The reaction O-H* + RuCpEt(CO)2 → O-Ru(C5H5)(CO)2* + C2H6 (RuCpEt(CO)2 = dicarbonyl(cyclopentadienyl)(ethyl)ruthenium) on methylated a-SiO2 (SiOCH model) with 2.8 Si-CH3 and 1.4 OH per nm² (A = 1.45 nm², P = 10 Pa) was studied in transition-state theory on ωB97M-V//r2SCAN+rVV10 (remark: r2SCAN+rVV10 missed its lab check on sticking probabilities; a lower path may exist; one patch of a glass that a learned potential made; the slab may have a lower form; with estimated vibrations), where its base-10 logarithm of the unimolecular rate constant from the adsorbed state in s⁻¹ at 250 °C equals -0.7.
Within transition-state theory on optB88-vdW//r2SCAN+rVV10, the reaction N-H* + Ru(EtCp)(dmpd) → N-Ru(dmpd)* + EtCpH (Ru(EtCp)(dmpd) = (2,4-dimethylpentadienyl)(ethylcyclopentadienyl)ruthenium) on amorphous Si3N4 film surface with NH2 and NH site densities of 4.3 and 4.3 nm⁻², respectively (A = 1.16 nm², P = 10 Pa) (remark: r2SCAN+rVV10 missed its lab check on sticking probabilities; crowded by its periodic images; its edge-sharing tetrahedra may be unusually reactive; one patch of a glass that a learned potential made; the slab has a lower form; with estimated vibrations) is found to have a base-10 logarithm of the unimolecular rate constant from the adsorbed state in s⁻¹ at 250 °C of -6.0.